Compound & Symmetry & Case & Functional & Result \\
\hline
Mg2 O3 Zn1 & #164 & - & G0W0 with the Bethe-Salpeter equation (from r2SCAN) & lowest zero-momentum exciton energy E$_X$ (G0W0/BSE) 5.65 eV; computed E$_b$ of the optical-gap exciton 0.40 eV \\
Bi1 Cd1 & #12 & - & r2SCAN+D4 & average volume per atom 28.8 Å³/atom \\
Cu1 Ge1 Se7 Y3 & #173 & - & r2SCAN & optical dielectric constant calculated with r2SCAN 8.40 \\
Al3 N1 O3 & #166 & (11$\bar{2}$3) face & r2SCAN & γ$_{surf}$ 2.29 J/m2 \\
Cu24 P1 Se32 Ta7 & #215 & - & HSEsol & average volume per atom 22.9 Å³/atom \\
ThBi2 & Pnma & (001) surface & r2SCAN & γ$_{surf}$ 0.79 J/m2 \\
ordered Cd$_{0.75}$Zn$_{0.25}$O & #31 & - & derived from HSE06, and from the study of doping limits (r2SCAN, against HSE06's band edges) & separation of the n-type and p-type Fermi-level pinning energies 3.23 eV \\
Pb6SiO8 & F-43m & - & r2SCAN with spin-orbit coupling & r2SCAN spin splitting at the conduction band minimum 9 meV; r2SCAN k-linear spin-splitting coefficient at the CBM 0.24 eV Å; Rashba-like share of the spin pattern at the bottom of the conduction band (r2SCAN meta-GGA) 100 %; fraction of the CBM spin texture along a single axis (r2SCAN) 50 %; overall single-axis fraction of the CBM spin texture (r2SCAN) 33 %; valley splitting Δ$_v$ of the valence band edge at the r²SCAN level 0.000 meV \\